Simulation summary

purple plague (AuAl2) (Fm-3m), +1.5% uniaxial strain parallel to [001] by DFT-PBEsol => calculated band gap 0.0 eV; vs observed: unstrained AuAl2 (Fm-3m): band gap 0 eV (a metal, no gap)